ordered Mg₀.₂₅Hg₀.₅Cd₀.₂₅Se in I4̄2m by hybrid DFT (HSE06) => calculated energy band gap 1.13 eV
Ca₂MgCl₆ in C2/m by r²SCAN with spin–orbit coupling => r2SCAN band gap with spin-orbit coupling 5.78 eV
L12 Cu₃Ag in Pm3̄m by DFT (r2SCAN) => Cu 3d orbital occupancy per atom 9.8, Cu 3d-band center vs. EF (occupied states) -2.77 eV, Ag 4d orbital occupancy per atom 9.8, Ag 4d-band center vs. EF (occupied states) -5.49 eV
Ni₃Co₃S₈ in R3̄m by DFT (r2SCAN) => DOS(EF) 0.38 per eV per atom
Pu₃Au₄Al₂ in C2/m by DFT (r2SCAN) => zz component of the Al electric-field-gradient tensor in its principal axis system 2.50 ×10²¹ V/m², EFG asymmetry parameter η at the Al site 0.54, modulus of the aluminum nuclear quadrupole coupling e²Qq/h 8.85 MHz, highest Al NQR frequency 2.53 MHz
Co₂VGe in Fm3̄m by DFT (r2SCAN) => unscreened Drude plasma energy 3.22 eV, lowest plasmon frequency 21.18 eV, percentage of solar radiation absorbed by an opaque slab 49 %, daylight transmission at 10 nm thickness 13 %, average imaginary part of the interband relative permittivity (800–2500 nm) 13
Au₂TiAl in Fm3̄m by DFT (r2SCAN) => cell volume per atom 16.5 A^3/atom
Tl₃MoF₇ in Cm by r²SCAN+U shifted to the HSE06 gap => threshold energy for direct absorption of 1 per micrometer 3.46 eV, calculated onset–gap separation (E_onset − E_gap) 0.52 eV, threshold energy for direct absorption of 10 per micrometer 4.83 eV, direct optical absorption coefficient α at λ = 589 nm 0.00 per μm, η_max of an ideal 0.5 μm thick solar cell (direct transitions only) 1.5 %